RuTi (space group Pm-3m), Ge migration by the vacancy mechanism, on Ti's site, paired with a vacancy of Ti; r²SCAN; q_Bader(Ge) at the transition state: -0.01 e; m_Ge at the TS: 0 Bohr magnetons; V_rel (saddle point): -3.1 Å3; shortest Ge–Ru separation in the transition-state geometry: 2.63 angstrom; shortest Ge–Ti separation in the transition-state geometry: 3.00 angstrom
clean Ge(100)-p(2×2) with buckled dimers, surface Ge atom (bonded to 3 Ge, and to W of the adsorbate; 0.5 Å below the adsorbate-free surface's top heavy atom) beside intact adsorbed WF6, surface concentration Γ = 0.78 nm⁻²; r2SCAN on r2SCAN+rVV10 geometries (remark: partly dissociated, with a bond stretched by over 18%); Bader charge on Ge in the ground state: 0.03 e; Q_Bader of Ge (final state, incl. core-hole charge): -0.33 e
an extra Ge atom in amorphous Cu50Zr50, relaxed from the largest voids, mean over sites; r²SCAN (remark: a learned potential made the glass); net Bader charge on Ge at the saddle point of the lowest-barrier jump: -1.26 e; volume of the Bader basin of Ge at the easiest hop's saddle: 21.2 Å3; magnetic moment on Ge at the transition state for the lowest-energy-barrier hop: 0 Bohr magnetons; nearest-neighbour distance of Ge at the saddle point of the lowest-barrier hop: 2.42 angstrom
RuAl (space group Pm-3m, #221), germanium diffusion via vacancies, Ge substituting for Ru together with an Ru vacancy as the initial state, whose lowest-energy solute-vacancy complex places Ge on an Al site; r²SCAN; q_Bader(Ge) at the transition state: 0.07 e; m_Ge at the TS: 0 Bohr magnetons; V_rel (saddle point): 6.4 Å3; shortest Ge–Ru separation in the transition-state geometry: 2.36 angstrom; shortest Ge–Al separation in the transition-state geometry: 2.77 angstrom
interstitial Ge in amorphous W4N, largest interstitial voids as initial sites, relaxed, arithmetic mean over sites; r²SCAN (remark: a learned potential made the glass); Bader charge of Ge at rest: -0.35 e; volume enclosed by the zero-flux surfaces around Ge at its equilibrium site: 14.5 Å3; magnetic moment of Ge at its equilibrium site: 0 Bohr magnetons; d_NN of Ge at its relaxed site: 2.38 angstrom
pristine Si0.5Ge0.5(100) with buckled dimers in a p(2×2) arrangement, surface Ge atom (bonded to Si and 2 Ge, and to Hf of the adsorbate; 0.2 Å below the adsorbate-free surface's top heavy atom) beside intact adsorbed HfCp(NMe2)3, surface concentration Γ = 0.82 nm⁻²; r2SCAN on r2SCAN+rVV10 geometries (remark: one random arrangement of the alloy; partly dissociated, with a bond stretched by over 18%; at best metastable, as a reacted form is lower); Bader charge on Ge in the ground state: -0.17 e; Q_Bader of Ge (final state, incl. core-hole charge): -0.48 e
Ir(111), with a quarter layer of O in fcc hollows (2×2), Ge atom (bonded to 4 Cl, and to O of the surface) of intact adsorbed GeCl4, coverage 0.98 per nm²; r2SCAN on r2SCAN+rVV10 geometries (remark: at best metastable, as a reacted form is lower); Bader charge on Ge in the ground state: 1.95 e; Q_Bader of Ge (final state, incl. core-hole charge): 1.82 e; increase in the adsorbate's Bader electron population with the core hole (an overestimate of the charge transfer): 0.91
interstitial Ge in amorphous Ta50Si20N30, largest interstitial voids as initial sites, relaxed, arithmetic mean over sites; r²SCAN (remark: a learned potential made the glass); Bader charge of Ge at rest: -0.66 e; volume enclosed by the zero-flux surfaces around Ge at its equilibrium site: 18.0 Å3; magnetic moment of Ge at its equilibrium site: 0 Bohr magnetons; d_NN of Ge at its relaxed site: 2.48 angstrom
monoclinic ZrO2, nearest-neighbor Ge(Zr)–Ta(Zr) pair, charge +1, atom: Ge with 6 O at 1.86 to 2.17 Å, part of the defect; r²SCAN; ground-state Bader charge of Ge: 2.48 e
AlN, nearest-neighbor C(N)–Ge(Al) pair, charge -2, atom: Ge with 1 C at 1.96 Å and 2 N at 2.06 Å, part of the defect; r²SCAN; ground-state Bader charge of Ge: 0.81 e